crystal, symmetry, functional, density [g/cm³], cohesive energy [eV/atom]
TlGaMo2O8, "P-3m1, No. 164", r²SCAN, 4.85, 5.22